Computed values

lammerite (copper arsenate) (space group P21/c) by r²SCAN → ΔH_f -1.08 eV/atom [experimental value: formation enthalpy = -1522.6 kJ/mol (298 K)]
Ga3AlP4 (space group I-42m) by r²SCAN → r2SCAN-calculated ε_inf 8.82
Y3Au (space group Pnma) by r²SCAN → bulk modulus K 52 GPa
BaIrAgH6 (space group F-43m) by r²SCAN → net magnetization 0.00 μ_B/atom
Cu3Sn (space group Cmcm) by r²SCAN → elongation of the crystal's equilibrium form 1.13, equilibrium crystal shape (ECS) flatness 1.03, Wulff area ratio A_{hkl}/A_total for the dominant form 27 %, average surface energy of the equilibrium crystal shape 1.011 J m-2, formation energy at a particle size of 5 nm 0.144 eV/atom, particle sphericity from the Wulff construction 0.93
BiZrO4 (space group P-1) by r2SCAN+rVV10 → net magnetization 0.00 μ_B/atom
Mn3Fe (space group Immm) by r²SCAN → ΔH_f 0.05 eV/atom
thorium germanate (space group I41/a) by HSE → calculated smallest direct band-gap energy E_g,dir 6.02 eV, calculated band gap including spin-orbit coupling 5.98 eV
ZnInAlSe4 (space group I-4) by evGW0 → calculated band-gap energy 3.03 eV
In2SiS3 (space group P-1) by r2SCAN+rVV10 → self-trapped hole level depth 0.65 eV, energy gain upon hole self-trapping 0.13 eV
V47WN24 (space group Cm) by r²SCAN → shear modulus G 152 GPa, E-modulus 388 GPa
Y(SeH)2Br (space group P21/m), (001) surface by r²SCAN → γ_surf 0.09 J m-2
LaRuSn2 (space group Cmcm), (170) surface by r²SCAN → work function Φ 3.38 eV
tetragonal yttrium disilicide, (103) surface plane by r²SCAN → γ_surf 0.67 J m-2
β-magnesium molybdate, molybdenum self-interstitial (Mo_i) by the study of a defect (r2SCAN, against HSE06's band edges) → mid-gap defect formation energy in the most favourable chemical-potential limit 3.22 eV, interstitial formation energy at mid-gap (elemental reference) 1.50 eV
ScFeC2 (space group P4/nmm) by r²SCAN → crystallographic density D_x 5.01 g/cm³, E_hull (compound itself excluded from the hull) 40 meV per atom, cohesive energy (E_coh) 6.27 eV/atom, N(E_F) 0.27 per eV per atom